Simulation summary

Q: What does r2SCAN meta-GGA give for orthorhombic YRhSb (Pnma)?
A: The formation energy is -1.12 eV/atom.

Task: estimate the r2SCAN meta-GGA result for Zr4AsP3 (R-3m).
Answer: width of hyperbolic range 0.00 eV and mean interband ε2 from 800 to 2500 nm 30

Q: What does r2SCAN+rVV10 give for Sb2Se (C2/m)?
A: The interband ε2 (3 eV) is 10 and the interband ε2 (5 eV) is 3.2.

Q: What does HSE06 hybrid DFT give for triclinic Cu$_9$O$_2$(PO$_4$)$_4$(OH)$_2$ (P-1)?
A: The sizes of the largest moments within atomic spheres (Cu) is 0.77 μB and the sizes of the largest moments within atomic spheres (O) is 0.14 μB.